| compound | symmetry | functional | result |
|---|---|---|---|
| Cs2ZnPdF6 | Fm-3m | DFT-r2SCAN | electrons per atom (filled shells, Cs 5p) 5.9; band centre from the valence band top (filled shells, Cs 5p) -5.70 eV; electrons per atom (filled shells, Zn 3d) 9.9; band centre from the valence band top (filled shells, Zn 3d) -4.34 eV; electrons per atom (filled shells, Pd 4d) 8.3; band centre from the valence band top (filled shells, Pd 4d) -1.83 eV |
| C22H27Cl2NPb | C2 | r2SCAN+rVV10 | electrons per atom (filled shells, Pb 6p) 1.5; band centre from the valence band top (filled shells, Pb 6p) -1.66 eV; electrons per atom (filled shells, C 2p) 3.0; band centre from the valence band top (filled shells, C 2p) -3.99 eV; electrons per atom (filled shells, Cl 3p) 5.6; band centre from the valence band top (filled shells, Cl 3p) -0.64 eV |
| Ag2TiO3 | No. 15 | DFT-r2SCAN | electrons per atom (filled shells, Ag 4d) 9.8; band centre from the valence band top (filled shells, Ag 4d) -2.54 eV; electrons per atom (filled shells, Ti 3d) 2.0; band centre from the valence band top (filled shells, Ti 3d) -3.73 eV; electrons per atom (filled shells, O 2p) 5.0; band centre from the valence band top (filled shells, O 2p) -3.15 eV |
| CaNi4SbP2 | P4/mmm | DFT-r2SCAN | electrons per atom (filled shells, P 3p) 4.0; band centre from the Fermi level (filled shells, P 3p) -4.73 eV |
| La6Ge2BiTe3 | No. 12 | r2SCAN+rVV10 | electrons per atom (filled shells, La 5d) 2.0; electrons per atom (filled shells, La 4f) 0.2; band centre from the Fermi level (filled shells, La 4f) -1.78 eV; electrons per atom (filled shells, Ge 4s) 1.4; band centre from the Fermi level (filled shells, Ge 4s) -7.54 eV; electrons per atom (filled shells, Ge 4p) 3.1 |
| CsAgPuSe3 | No. 63 | r2SCAN+rVV10 | electrons per atom (filled shells, Cs 5p) 6.0; band centre from the valence band top (filled shells, Cs 5p) -8.19 eV; electrons per atom (filled shells, Ag 4d) 9.7; band centre from the valence band top (filled shells, Ag 4d) -3.92 eV; electrons per atom (filled shells, Pu 6d) 2.4; electrons per atom (filled shells, Pu 5f) 5.1 |
| Ba2AgAu4Zn3 | No. 115 | DFT-r2SCAN | electrons per atom (filled shells, Zn 3d) 10; band centre from the Fermi level (filled shells, Zn 3d) -7.51 eV |
| Pd2Au3Sn2 | C2/m | DFT-r2SCAN | electrons per atom (filled shells, Sn 5p) 2.6; band centre from the Fermi level (filled shells, Sn 5p) -3.94 eV |